Simulation summary

When the elementary step SiClF<sub>2</sub>* → SiClF* + F* at the Ni/Si-terminated (111) surface of NiSi is calculated with harmonic transition-state theory on optB88-vdW//rev-vdW-DF2 (remark: the same calculation in rev-vdW-DF2 missed its lab check on barriers), the 200 °C forward rate constant, log10(k/s⁻¹) is 5.0, the 300 °C forward rate constant, log10(k/s⁻¹) is 6.4, the 400 °C forward rate constant, log10(k/s⁻¹) is 7.3 and the log10 of the reverse rate constant in s⁻¹ at 300 °C, per site at unit coverages is 3.6.

When WF6 adsorbed on a full inhibitor layer of acetic acid (bound by AcOH + OH* → C2H3O2* + H2O; 5.4 per nm²) on OH-terminated amorphous Al<sub>2</sub>O<sub>3</sub> (7.2 OH nm⁻²) (1.11 nm² cell, gas at 10 Pa) is calculated with transition-state theory on HSE06-D3(BJ)//r2SCAN+rVV10 (remark: not checked against measurements; one patch of a glass that a learned potential made; the reference layer relaxed to a lower form; the slab has a lower form; with estimated vibrations), the common logarithm of the fraction of sites occupied by the intact molecule at equilibrium at 400 °C, disregarding reactions is -11.0.

We ran r2SCAN ΔSCF on an O atom (neighbours Zn at 1.91 Å (which has 4 O), In at 2.09 Å (5 O), In at 2.18 Å (6 O), In at 2.27 Å (6 O)) in InGaZnO<sub>4</sub> in the amorphous state (defect-free, quenched sample 4) (remark: not checked against measurements; a learned potential made the glass) and found that its O 1s core-level binding energy shift relative to the O average in the defect-free film is 0.19 eV.

When dissolved Ti in CoSi2 in Fm-3m (rich limits set by the pure elements or spontaneous vacancies, ignoring other compounds) is calculated with PBEsol on r2SCAN geometries (remark: not checked against measurements), the Co-rich equilibrium activation enthalpy of interstitial diffusion, with its most stable site as the zero of energy is 3.11 eV and the Si-rich equilibrium activation enthalpy of interstitial diffusion, with its most stable site as the zero of energy is 3.11 eV.

We ran r2SCAN meta-GGA on an O atom (bonded to 1 In, 1 Ga and 1 Zn; 2.86 Å from the defect) at interstitial H (charge +1; as a hydroxyl; nearest metals Zn at 2.4 Å, Zn at 2.5 Å, In at 2.6 Å, Ga at 2.6 Å and In at 2.7 Å) in amorphous phase of In-Ga-Zn-O with 1:3:2 cation stoichiometry (remark: such values missed their lab check; a learned potential made the glass) and found that its ¹⁷O quadrupolar coupling constant C_Q is 5.32 MHz and its asymmetry η<sub>Q</sub> of the quadrupole coupling tensor is 0.21.

When CH<sub>3</sub>C(C)C(CH)CH<sub>2</sub>(ads) → CH<sub>3</sub>C(C)C(C)CH<sub>2</sub>(ads) + H(ads) on the Ru(10-15) surface is calculated with optB88-vdW//rev-vdW-DF2 (remark: not checked against measurements), the Δ<sub>r</sub>E for separately adsorbed species is -0.86 eV.

We ran HSE06 hybrid DFT on the As–As complex (As<sub>N</sub>–As<sub>N</sub>) in GaN (in its lowest form at each charge) (remark: not checked against measurements) and found that its relaxation volume in charge state +2 with the Fermi level at the valence band maximum is 32.5 Å³, its relaxation volume for q = +2, E<sub>F</sub> at the CBM is 44.7 Å³, its biaxial strain coefficient of the formation energy ((001) plane, tensile strain positive) in charge state +2, Fermi energy at the valence-band maximum is -511 meV/%, its dE_f/dε for uniaxial stress ∥ [100] (ε > 0 in tension, q = +2, E<sub>F</sub> = E<sub>VBM</sub>, min. over orientations) is -257 meV/% and its max. dE_f/dε over orientations (uniaxial stress ∥ [100], tensile ε > 0, q = +2, E<sub>F</sub> = E<sub>VBM</sub>) is -6 meV/%.

We ran HSE06 hybrid DFT on a Cl-on-O substitution (Cl<sub>O</sub>) in monoclinic ZrO<sub>2</sub> in P2<sub>1</sub>/c (charge +2, spin 1/2, on the O site with 3 Zr at a mean 2.09 Å, about C1 symmetry, nucleus: Zr with 6 O at 2.03 to 2.20 Å and 1 Cl at 2.48 Å, 4.2 Å from the atom with the most spin) (remark: this charge is never the stable one; the isotropic part is numerically unsure by about 3 MHz; the isotropic part lacks core polarization) and found that its ⁹¹Zr principal hyperfine coupling constant of smallest magnitude is 1.89 MHz, its A(⁹¹Zr) principal value (middle in magnitude) is 2.22 MHz and its A(⁹¹Zr) principal value (largest in magnitude) is 2.33 MHz.

When interstitial O in a stack of amorphous Ta<sub>2</sub>O<sub>5</sub> sandwiched between TiN(001) electrodes (1.9 Å from the electrode's outer plane at interface 1, 8.6×10¹³ per cm²) is calculated with LAK (remark: one site in one model; the defect moves or rebonds away from this site), the defect-induced gain in Bader electrons of the electrode is -0.72 and the Bader partial charge of O is -1.27 e.

We ran r2SCAN on HSE06 geometries on Pd on Si's site in diamond cubic Si in Fd-3m (charge +1, spin 1/2, about C3v symmetry, nucleus: Si with 4 Si at 2.35 to 2.37 Å, 7.83 Å from the atom with the most spin, mean of 3 alike) and found that its atomic spin population (Voronoi partitioning) is 0.013 electrons.

When dissociative electron attachment to gas-phase Ga(NH<sub>2</sub>)<sub>3</sub> forming NH<sub>2</sub>⁻ and Ga(NH<sub>2</sub>)<sub>2</sub> is calculated with B2GP-PLYP-D3(BJ)//ωB97X-D3(BJ) (remark: not checked against measurements), the thermochemical onset at 0 K is 3.17 eV.

When an isolated pair of neutral He and Cl atoms (lowest electronic state found, head-on collision, by centre-of-mass energy) is calculated with scalar-relativistic LDA (remark: not checked against measurements), the closest-approach distance at 1000 eV is 0.183 Å and the closest-approach distance at 3000 eV is 0.0928 Å.

We ran HSE06 on r2SCAN+rVV10 geometries on wurtzite-type Al<sub>0.67</sub>Sc<sub>0.33</sub>N doped with magnesium on 4.17% of the cation sites and oxygen on 4.17% of the anion sites (stress-free, one quasi-random Al30Sc16Mg2N46O2 cell, lowest unconstrained path found for polarization reversal in 48 formula units) (remark: not checked against measurements) and found that its switching barrier E<sub>b</sub> is 59.8 meV per formula unit.

When the gas-phase reaction AlH2(NEtMe) → AlH2(NHMe) + C2H4 is calculated with ωB97M-V//PBE0-D3(BJ) (remark: not checked against measurements), the enthalpy of activation, ΔH‡, at T = 298 K for one step is 313.0 kJ/mol, the Gibbs free energy of activation at 298 K and 1 bar (one step) is 311 kJ/mol, the Gibbs free energy of activation at 500 K and 1 bar (one step) is 311 kJ/mol and the Gibbs free energy of activation at 700 K and 1 bar (one step) is 310 kJ/mol.

We ran r2SCAN+rVV10//rev-vdW-DF2 on the reaction CH3NH2* → CH2NH2* + H* on Si-terminated TiSi(210) (axes b < c < a) (remark: not checked against measurements) and found that its Δ<sub>r</sub>E for separately adsorbed species is 0.63 eV.

We ran optB86b-vdW on r2SCAN geometries on a Li-on-Hf substitution (Li<sub>Hf</sub>) in HfN in Fm-3m (remark: not checked against measurements) and found that its E<sub>sol</sub>(Li), μ_Li = E<sub>bulk</sub>(Li), μ_Hf = E<sub>bulk</sub>(Hf) is 0.48 eV.